Within r²SCAN, Cd-doped SiGe (F-43m, 3.7×10²⁰ cm⁻³, 1.56% of Ge sites substituted) (chemically ordered alloy, periodic neutral impurities, r2SCAN lattice of the undoped host) (remark: not checked against measurements) is found to have an average linear lattice strain if the cell were allowed to relax of 0.107 %, a fractional lattice constant change divided by dopant number density of 2.91 Å3 and a theoretical strain-induced band-gap shift (dopant lattice strain only) of 0.005 eV.